compound; space group; case; functional; mean outward shift of the defect site's first shell of neighbours [Å]; largest shift of a host atom [Å]
MoNbCN; P3m1; neutral Vac_C defect, periodic cell with 36 atoms; DFT-PBEsol; 0.015; 0.093